{"formula": "HfRhCuZn", "sg": "F4̄3m", "xc": "PBEsol", "remark": "without LO-TO splitting", "highest zone-center phonon frequency [cm-1]": 183}
{"formula": "ordered Sr₀.₂₅Ca₀.₇₅O₃", "sg": "C2", "xc": "LDA", "remark": "doubtful: it includes the strain energy of another functional's geometry", "energy of mixing from SrO3 and CaO3 in the Aea2 structure [meV/atom]": 2.200}
{"formula": "In₄BNP₄", "sg": "Cm", "xc": "PBEsol", "density of states within about 0.4 eV of the Fermi level [states/eV per atom]": 0.060}
{"formula": "Ag2InBSe4", "sg": "I-4", "case": "Bi substituting for Se, 1 in 16", "xc": "PBEsol", "remark": "doubtful: differences from other cells or methods may come from unequal k-meshes, smearings or other settings", "largest spin moment on one atom [μB]": 0.130}
{"formula": "Cu₂HgSiS₄", "sg": "Pmn2₁", "case": "Sn on the S site (Sn_S) (site 1 of 3), 1 in every 16 substituted", "xc": "PET-OMat-S (machine-learned potential)", "substitution energy [eV]": 2.05}
{"formula": "Mo₃VS₂Se₆", "sg": "Pm", "xc": "r2SCAN", "computed band gap [eV]": 0.00}
{"formula": "HfMoGe", "sg": "Pnma", "case": "(0 0 1)-oriented surface, 12.4 Å slab", "xc": "BEEF-vdW", "work function [eV]": 4.48}
{"formula": "La3RhPt2In3", "sg": "P-62m", "case": "(10-10) surface, 6.6 Å film", "xc": "HSE06", "density of states within about 0.2 eV of the Fermi level [states/eV per atom]": 0.507}
{"formula": "Pd4Cu3Ga2", "sg": "P-3m1", "case": "(10-10) surface, 14.5 Å film", "xc": "HSE06", "density of states within about 0.2 eV of the Fermi level [states/eV per atom]": 0.214}
{"formula": "A15 Mo3Si", "sg": "Pm-3n", "case": "Rh substituting for Mo, 1 in 24", "xc": "r2SCAN+D3(BJ)-ATM+SOC", "substitution energy [eV]": 0.78}
{"formula": "CaScSb", "sg": "P4/nmm", "xc": "r2SCAN+SOC", "density of states within about 0.4 eV of the Fermi level [states/eV per atom]": 0.815}
{"formula": "ScSCl", "sg": "Pmmn", "case": "nanosheet, 2 ML", "xc": "GW (G0W0 from r2SCAN)", "computed smallest direct gap [eV]": 4.208}
{"formula": "Ti₅TaRu₆", "sg": "Immm", "case": "(0 0 1)-oriented surface, 6.5 Å slab", "xc": "r2SCAN", "surface energy [J/m2]": 2.73}
{"formula": "SiBiTe₃", "sg": "R3̄", "case": "nanosheet, 1-layer", "xc": "r2SCAN", "ionization energy [eV]": 5.50}
{"formula": "TiTe", "sg": "P4/nmm", "case": "sheet, 2 layers", "xc": "rVV10", "density of states within about 0.2 eV of the Fermi level [states/eV per atom]": 0.919}
{"formula": "ordered Hf₀.₅Zr₁.₅N", "sg": "Amm2", "case": "(0 1 0)-oriented surface, 7.6 Å slab", "xc": "LDA", "density of states within about 0.2 eV of the Fermi level [states/eV per atom]": 0.767}